1. hexagonal GaN, S–F complex (S_N–F_N), total magnetic moment 0 μB for q = +3 and 1 μB for q = +2, metastable configuration at q = +3: r²SCAN (remark: one charge is never the lowest (negative U); the pair isn't bound at some charges; one vibration describes it poorly; from an extrapolated curve; such values missed their lab check) Huang Rhys factor (charge +2, from the geometry of charge +3) 43
2. zircon-type ZrSiO4, Si-site vacancy, total magnetic moment 0 μB for q = -2 and 1 μB for q = -3, metastable configuration at q = -2: HISS (remark: one charge is never the lowest (negative U); a lower electronic state was found; one vibration describes it poorly; such values missed their lab check) Huang Rhys factor (charge -2, from the geometry of charge -3) 59, effective phonon energy (charge -2, along the -2/-3 configuration coordinate) 50 meV, Huang Rhys factor (charge -3, from the geometry of charge -2) 130, effective phonon energy (charge -3, along the -2/-3 configuration coordinate) 37 meV
3. monoclinic Ga2O3, Re-on-Ga substitution, Ga site in a shell of 4 O, mean radius 1.84 Å, charge states +4 and +3 with net moments of 0 μB and 1 μB respectively, the +3 state being metastable: HISS (remark: one vibration describes it poorly; such values missed their lab check) Huang Rhys factor (charge +4, from the geometry of charge +3) 55, effective phonon energy (charge +4, along the +4/+3 configuration coordinate) 23 meV, Huang Rhys factor (charge +3, from the geometry of charge +4) 86, effective phonon energy (charge +3, along the +4/+3 configuration coordinate) 17 meV, emission width at 0 K (electron capture at charge +4) 0.41 eV
4. 4H-SiC, O–N complex (O_C–N_C), C h site and C k site, spin polarization 1 μB at q=0, 0 μB at q=-1, metastable atomic arrangement at q=0: DD-r2SCAN (remark: one charge is never the lowest (negative U); it has rearranged away from the named sites; one vibration describes it poorly; such values missed their lab check) Huang Rhys factor (charge 0, from the geometry of charge -1) 13, effective phonon energy (charge 0, along the 0/-1 configuration coordinate) 45 meV, effective phonon energy (charge -1, along the 0/-1 configuration coordinate) 36 meV, emission width at 0 K (hole capture at charge -1) 0.31 eV
5. zinc-blende ZnSe in F-43m, no. 216, Se-site vacancy, total magnetic moment 0 μB for q = +2 and 1 μB for q = +1: HISS (remark: one charge is never the lowest (negative U); one vibration describes it poorly; from an extrapolated curve; such values missed their lab check) Huang Rhys factor (charge +1, from the geometry of charge +2) 64
6. cubic Y2O3, Zn-on-Y substitution, 6-fold O-coordinated Y site, mean distance 2.28 Å, total magnetic moment 0 μB for q = -1 and 1 μB for q = -2: r²SCAN (remark: it has rearranged away from the named sites; one charge is never the lowest (negative U); one vibration describes it poorly; one charge would lose its carrier to a band; such values missed their lab check) Huang Rhys factor (charge -1, from the geometry of charge -2) 75, effective phonon energy (charge -1, along the -1/-2 configuration coordinate) 20 meV, effective phonon energy (charge -2, along the -1/-2 configuration coordinate) 19 meV
7. alpha-Al2O3 in R-3c, Zn on Al's site next to interstitial H, net spin 2 μB at charge +2 and 1 μB at charge +1: r²SCAN (remark: it has rearranged away from the named sites; one vibration describes it poorly; one charge would lose its carrier to a band; from an extrapolated curve; such values missed their lab check) Huang Rhys factor (charge +2, from the geometry of charge +1) 11
8. Cu2O in Pn-3m, interstitial H, net spin 1 μB at charge 0 and 0 μB at charge -1, in a metastable form at charge 0: HSE06 (remark: one vibration describes it poorly; such values missed their lab check) Huang Rhys factor (charge 0, from the geometry of charge -1) 23, effective phonon energy (charge 0, along the 0/-1 configuration coordinate) 15 meV, Huang Rhys factor (charge -1, from the geometry of charge 0) 17, effective phonon energy (charge -1, along the 0/-1 configuration coordinate) 15 meV, emission width at 0 K (electron capture at charge 0) 0.13 eV, emission width at 0 K (hole capture at charge -1) 0.14 eV
9. alpha-quartz SiO2 in P3221, no. 154, Ge–C complex (Ge_Si–C_Si), total magnetic moment 0 μB for q = 0 and 1 μB for q = -1: HISS (remark: one charge is never the lowest (negative U); one vibration describes it poorly; such values missed their lab check) Huang Rhys factor (charge 0, from the geometry of charge -1) 97, effective phonon energy (charge 0, along the 0/-1 configuration coordinate) 27 meV, effective phonon energy (charge -1, along the 0/-1 configuration coordinate) 32 meV, emission width at 0 K (hole capture at charge -1) 0.71 eV
10. alpha-quartz GeO2 in P3121, vacancy of Ge, net spin 1 μB at charge -3 and 0 μB at charge -4: r²SCAN (remark: one charge is never the lowest (negative U); an unsure charge correction; one vibration describes it poorly; from an extrapolated curve; such values missed their lab check) Huang Rhys factor (charge -3, from the geometry of charge -4) 83
11. ZB GaAs, vacancy–C complex (V_Ga–C_As), total magnetic moment 0 μB for q = 0 and 1 μB for q = -1, metastable configuration at q = -1: r²SCAN (remark: the same atoms are lower as another defect; the pair isn't bound at some charges; one vibration describes it poorly; such values missed their lab check) Huang Rhys factor (charge 0, from the geometry of charge -1) 31, effective phonon energy (charge 0, along the 0/-1 configuration coordinate) 11 meV, Huang Rhys factor (charge -1, from the geometry of charge 0) 39, effective phonon energy (charge -1, along the 0/-1 configuration coordinate) 12 meV, emission width at 0 K (hole capture at charge -1) 0.12 eV
12. baddeleyite (ZrO2), interstitial N atom, total magnetic moment 0 μB for q = +1 and 1 μB for q = 0, metastable configuration at q = +1: HISS (remark: a lower electronic state was found; one charge is never the lowest (negative U); one vibration describes it poorly; such values missed their lab check) Huang Rhys factor (charge +1, from the geometry of charge 0) 43, effective phonon energy (charge +1, along the +1/0 configuration coordinate) 52 meV, effective phonon energy (charge 0, along the +1/0 configuration coordinate) 37 meV
13. diamond cubic Si in Fd-3m, Bi on Si's site next to Sb on Si's site, net spin 1 μB at charge +1 and 0 μB at charge 0: DD-r2SCAN (remark: it has rearranged away from the named sites; the pair isn't bound at some charges; one vibration describes it poorly; such values missed their lab check) Huang Rhys factor (charge +1, from the geometry of charge 0) 50, effective phonon energy (charge +1, along the +1/0 configuration coordinate) 8 meV, effective phonon energy (charge 0, along the +1/0 configuration coordinate) 8 meV, emission width at 0 K (hole capture at charge 0) 0.11 eV
14. monoclinic HfO2 in P21/c, C on O's site next to Si on Hf's site, on the O site with 4 Hf neighbours at a mean 2.20 Å, net spin 0 μB at charge 0 and 1 μB at charge -1: HISS (remark: it has rearranged away from the named sites; one charge is never the lowest (negative U); a lower electronic state was found; one vibration describes it poorly; from an extrapolated curve; such values missed their lab check) Huang Rhys factor (charge -1, from the geometry of charge 0) 81
15. rutile SnO2 in P42/mnm, C on O's site, net spin 1 μB at charge +3 and 0 μB at charge +2: HISS (remark: it has rearranged away from the named sites; the same atoms are lower as another defect; a lower electronic state was found; one vibration describes it poorly; such values missed their lab check) Huang Rhys factor (charge +3, from the geometry of charge +2) 46, effective phonon energy (charge +3, along the +3/+2 configuration coordinate) 52 meV, Huang Rhys factor (charge +2, from the geometry of charge +3) 74, effective phonon energy (charge +2, along the +3/+2 configuration coordinate) 23 meV